Computed values

CsK4Cl5 (C2/m)
functional: the learned potential PET-MAD, at its own relaxed structure and not DFT's
volume from machine-learning force field relaxation without DFT refinement: 33.72 Å^3/atom
formation energy ΔEf predicted by a machine-learned interatomic potential (MLIP) for its own relaxed structure: -2.240 eV/atom
energy above hull (E_hull) from relaxation with only a machine learning interatomic potential: 19 meV atom⁻¹

Pa2Ir2Sn (P4/mbm)
functional: r2SCAN
volume per atom: 21 Å^3/atom

LiCaBO3 (P-6)
functional: r2SCAN
net magnetic moment μ: 0.0 μB per atom

BaZnSn2 (P4/nmm)
functional: r2SCAN
net magnetic moment μ: 0.0 μB per atom

Ru4SnSi3 (R3), no spin
functional: r2SCAN
modulus of rigidity: 98 GPa
modulus of elasticity in tension: 254 GPa

LiPH3Cl (Pc)
functional: r2SCAN+rVV10
net magnetic moment μ: 0.0 μB per atom

Fe2WO6 (I4/mmm)
functional: PBE
formation energy per atom: -1.6 eV/atom

Th7Co3 (P6_3mc)
functional: r2SCAN
mass density: 11.84 g/cm^3
energy above the lowest-energy combination of other phases: -10 meV atom⁻¹
atomisation energy per atom: 5.72 eV/atom
N(EF): 1.11 per eV per atom

SrCrSb (P4/nmm)
functional: r2SCAN
net magnetic moment μ: 0.0 μB per atom

CuNi4O8 (Cm)
functional: r2SCAN+U
remark: the magnetic order is undecided
net magnetic moment μ: 0.1 μB per atom

LiLuW2O8 (P2/c)
functional: HSE06
computed energy gap: 5.2 eV

Hf3Te2 (I4/mmm)
functional: r2SCAN+rVV10
net magnetic moment μ: 0.0 μB per atom